Calculated properties

Task: estimate the r2SCAN result for GdIr5 (P6/mmm).
Answer: energy of formation -0.3 eV/atom

Task: estimate the DFT code (PBEsol) result for SiC: 4H-SiC with 2 N and 1 H added, and 3 C removed, in charge state +1, structure 066c8f.
Answer: energy from the start -0.07 eV

Task: estimate the VASP (PBE, k-mesh) result for the neutral OV center in 3C-SiC with three Sn cap atoms under (+0.8, +0.8, 0)% strain.
Answer: zero-phonon line 0.9158 eV

Task: estimate the HSE06 with PBE spin-orbit shift and PBE potential alignment result for AlIn₃P₃As/AlGa₃As₂Sb₂ (anion first, ε = −0.5% in AlGa₃As₂Sb₂) (remark: positive if it keeps its carrier in the second material).
Answer: conduction band offset 0.274 eV